Calculated properties

bulk rutile (P42/mnm) GeO2 | r²SCAN+rVV10 (remark: not checked against measurements) | volume per cation: 27.88 Å³